Computed values

compound & symmetry & case & method & remark & result \\
\hline
MgLaPd & C2/m & at 2 GPa & AM05 & - & D(E) averaged from about 0.2 eV below to about 0.2 eV above E_F 0.829 states/eV per atom \\
Nb3WAl2C2 & P3m1 & - & WC & - & D(E) averaged from about 0.2 eV below to about 0.2 eV above E_F 0.374 states/eV per atom \\
UIr2Ge2 & I4/mmm & - & DFT (r2SCAN) & not the ground state & D(E) averaged from about 0.2 eV below to about 0.2 eV above E_F 0.587 states/eV per atom; spin polarisation in the vicinity of the Fermi level 39.70 %; max. atomic spin moment m_s 2.454 Bohr magnetons \\
TiCu6Al & Pmm2 & - & vdW-DF-C09 & - & D(E) averaged from about 0.2 eV below to about 0.2 eV above E_F 0.452 states/eV per atom \\
LaAu4In3 & P4/mmm & - & HISS & - & D(E) averaged from about 0.2 eV below to about 0.2 eV above E_F 0.389 states/eV per atom \\
Hf2Ge & I4/mcm & +0.5% uniaxial strain along [001] & HSE12s+SOC & doubtful & D(E) averaged from about 0.2 eV below to about 0.2 eV above E_F 0.369 states/eV per atom \\
BaSrNi2Zn2Ge4 & C222 & at 4 GPa & DFT (r2SCAN) & - & D(E) averaged from about 0.2 eV below to about 0.2 eV above E_F 0.456 states/eV per atom \\
Ba2AuNiSb2 & P-6m2 & - & rev-vdW-DF2 & - & D(E) averaged from about 0.2 eV below to about 0.2 eV above E_F 0.648 states/eV per atom \\
Pt2Si3 & P63/mmc & - & DFT-LDA & - & D(E) averaged from about 0.2 eV below to about 0.2 eV above E_F 0.290 states/eV per atom \\
In2Te & P63/mmc & - & DFT (PBEsol) & - & D(E) averaged from about 0.2 eV below to about 0.2 eV above E_F 0.405 states/eV per atom \\
MoB & I41/amd & - & optPBE-vdW & - & D(E) averaged from about 0.2 eV below to about 0.2 eV above E_F 0.346 states/eV per atom \\
Ag2Cd2InGa & Pm & (001)-plane biaxial strain: +3.6% & PBEsol+D3(BJ) & - & D(E) averaged from about 0.2 eV below to about 0.2 eV above E_F 0.343 states/eV per atom \\